compound  case  method  remark  C_Q(¹¹⁵In) [MHz]
amorphous InGaZnO$_4$ (a-InGaZnO$_4$)  In atom (bonded to 6 O; 3.92 Å from the defect) at an O vacancy (charge +2; the missing O was bonded to 1 In and 3 Zn; nearest metals Zn at 2.0 Å, In at 2.2 Å, Zn at 2.4 Å, Zn at 2.7 Å and Zn at 3.3 Å)  HSE06 on r2SCAN geometries  such values missed their lab check, which had only other elements; a learned potential made the glass; includes a lasting rearrangement of the glass  -130